DFT results

Formula  Space group  Case  Theory  Remark  Result
Ga-Zn-O in the amorphous phase (Ga:Zn at. ratio 1:5)  -  O atom (neighbours Ga at 1.85 Å (which has 4 O), Zn at 1.94 Å (4 O), Zn at 1.99 Å (4 O); 2.36 Å from the defect) at an O vacancy (charge +2; the missing O was bonded to 1 Ga and 2 Zn; nearest metals Zn at 2.0 Å, Zn at 2.7 Å, Ga at 2.7 Å, Zn at 2.8 Å and Zn at 3.0 Å)  HSE06 ΔSCF on r2SCAN geometries  not checked against measurements; a learned potential made the glass; includes a lasting rearrangement of the glass; without the cell's charged background, about 0.2 eV higher per unit of positive charge  core-level O 1s binding-energy shift (relative to its element's mean in the defect-free film) 0.05 eV
germanium-doped GaP (F-43m) with a dopant concentration of 7.7×10²⁰ atoms/cm³ (3.12% of the phosphorus replaced)  -  periodic dopants in the neutral charge state, lattice vectors of the r2SCAN-relaxed undoped host, spin-orbit effects omitted  r2SCAN  not checked against measurements  Fermi level below the valence band edge (undoped host with as many holes in jellium) 0.215 eV
an α-In2Se3-type monolayer of In2SeTe2 (Se-In-Te-In-Te from the bottom)  -  the polar form is the one with its fourfold metal below, uniform polarization reversal at fixed lattice  r2SCAN+rVV10  not checked against measurements; rough, as the gap is nearly or fully closed  switching barrier (from the polar form) 40.44 meV per 5-atom cell; switching barrier (back from the reversed form) 27.17 meV per 5-atom cell
monoclinic ZrO2  P21/c  Ge on Zr's site next to Ge on Zr's site, charge -1, spin 1/2, about C1 symmetry, nucleus: O with 1 Ge at 1.87 Å and 2 Zr at 2.09 to 2.11 Å, 1.87 Å from the atom with the most spin  PBEsol on HSE06 geometries  this charge is never the stable one  isotropic ¹⁷O hyperfine coupling a -16.6 MHz; axial ¹⁷O hyperfine coupling b (A∥ = a + 2b) -9.39 MHz; quadrupole coupling eQVzz/h of ¹⁷O -2.86 MHz; net spin on the atom (in its Voronoi cell) 0.059 electrons
Co-site Ti at the Si-terminated CoSi2(111)–BLG coincidence interface  -  one solute atom per 1.10 nm², matched at 3:7 surface cells, rotated by 10.9°, graphene strained by 0.1% and 0.1%  RPBE+D4  the same calculation in r2SCAN missed its lab check; an idealized interface, with no sites tried inside the graphene; a lower, rearranged form isn't counted  Rice-Wang change in the work of separation per solute atom (negative if embrittling) (solute on the CoSi2 fracture surface) 0.47 eV
intermediate of the gas-phase ligand exchange Sc(Me-amd)3 + AlH3 → ScH(Me-amd)2 + AlH2(Me-amd)  -  singlet, with both the old and the new bonds; Me-amd: N,N'-dimethylacetamidinate  ωB97X-D3(BJ)  -  Al-N distance (bond that the reaction forms) 1.94 Å; Al-N Mayer bond order (bond that the reaction forms) 0.63
cubic diamond (C)  -  interstitial boron atom, net magnetization 0 μB (q = +1), 1 μB (q = 0), metastable geometry for q = +1  r2SCAN  -  mass-weighted displacement ΔQ between the charge states (+1/0) 0.36 amu^½ Å; largest displacement of an atom between the charge states (+1/0) 0.04 Å
β-Ga2O3  C2/m  Li on Ga's site next to Zn on Ga's site, charge 0, spin 1/2, on the Ga site with 4 O at a mean 1.84 Å and the Ga site with 4 O at a mean 1.84 Å, about C1 symmetry, nucleus: O with 2 Ga at 1.85 to 1.96 Å and 1 Zn at 1.94 Å, 2.28 Å from the atom with the most spin  DD-PBE0 on HSE06 geometries  -  isotropic ¹⁷O hyperfine coupling a -81.8 MHz; axial ¹⁷O hyperfine coupling b (A∥ = a + 2b) -52.7 MHz; quadrupole coupling eQVzz/h of ¹⁷O 1.97 MHz; net spin on the atom (in its Voronoi cell) 0.313 electrons
2-atom Pd cluster on TiN(111) terminated by a complete F layer at the positions of the next N layer  -  most stable structure located, not reacted with the substrate  PBEsol  the same calculation in r2SCAN+rVV10 missed its lab check; rests on an intact structure that is metastable against reacting with the surface; an idealized termination  binding energy per atom against isolated adatoms (positive if bound) -0.17 eV; energy to detach one atom as an isolated adatom -0.34 eV; energy per atom relative to the bulk metal 3.62 eV; binding energy per atom against free atoms (positive if bound) 0.82 eV
w-AlN  -  complex formed by a silicon-for-aluminum substitution and a germanium-for-aluminum substitution, charge +1, spin 1/2, about Cs symmetry, nucleus: N with 3 Al at 1.90 to 1.91 Å and 1 Ge at 1.93 Å, 1.93 Å from the atom with the most spin, mean of 2 alike  r2SCAN on HSE06 geometries  this charge is never the stable one; in a test radical the isotropic part was over 25% off the all-electron value  isotropic ¹⁴N hyperfine coupling a 30.2 MHz; axial ¹⁴N hyperfine coupling b (A∥ = a + 2b) 2.68 MHz
clean Mo(110) surface  -  band of the C-H stretch of CH bonded to two C and Mo (one mode per cell) at the reacting site before the step C5H5* → C5H4* + H* (earlier: Cp is adsorbed alone), 1.1 nm² per periodic cell  r2SCAN+rVV10  not checked against measurements  infrared intensity (per cell, field normal to the surface) 0.0 km/mol
the reaction SiH3N(CH3)2* → SiH2N(CH3)2* + H* on Si-terminated TaSi2(10-12) precovered with 7.9 Br per nm²  -  1.53 nm² cell  harmonic transition-state theory on RPBE//rev-vdW-DF2  the surface itself rearranges; an adsorbed state may be short-lived; it may split as it lands; the layer has a lower arrangement that the search missed; the layer rearranges into a higher form than its reference, and a lower one may exist; may include a further rebuilding of the surface; may be too fast, as any rise to the separated fragments isn't counted; the reactant is unbound in this method, so this means little  log10 of the forward rate constant in s⁻¹ (200 °C) -12.6; log10 of the forward rate constant in s⁻¹ (300 °C) -8.6; log10 of the forward rate constant in s⁻¹ (400 °C) -5.7
hydroxylated α-quartz SiO2(10-10) with 7.6 vicinal Si–OH per nm²  -  band of the Si-O stretch of OH bonded to Hf and Si (2 modes per cell) at the reacting site after the step O-H* + HfCl4 → O-HfCl3* + HCl, 1.3 nm² per periodic cell  r2SCAN+rVV10  the product may have lower forms  mean length of the stretching bonds 1.644 Å; Cartesian force constant between the bond's two atoms (along the bond) 22.9 eV/Å²
bixbyite In2O3  Ia-3  Ga on In's site next to N on O's site, charge 0, spin 1/2, on the In site with 6 O at a mean 2.19 Å, about C1 symmetry, nucleus: In with 6 O at 2.13 to 2.23 Å, 4.19 Å from the atom with the most spin  HSE06  the sign means little, as η is near 1  quadrupole coupling eQVzz/h of ¹¹⁵In 103 MHz; field-gradient asymmetry η 0.93
chd adsorbed on Si/Ti-terminated Ti5Si3(0001)  -  chd: 1,3-cyclohexadiene  detailed balance with unit sticking on r2SCAN+rVV10//rev-vdW-DF2  the same calculation in rev-vdW-DF2 missed its lab check on binding energies; run without spin, with rev-vdW-DF2's change with spin added; the program warned about an electronic state  log10 of the desorption rate constant in s⁻¹ (200 °C) -9.5; log10 of the desorption rate constant in s⁻¹ (300 °C) -4.6; log10 of the desorption rate constant in s⁻¹ (400 °C) -1.2
bare Ti(0001) surface  -  ordered monolayer of the amine C6H7N (R-NH2 → RNH2*, R = phenyl), grafting density 4.49 molecules/nm², 2 per simulation cell  optB88-vdW on rev-vdW-DF2 geometries  not checked against measurements; r2SCAN+rVV10's magnetism here may be an artefact; noisy by about 0.05 eV  work function of the uncoated surface 4.58 eV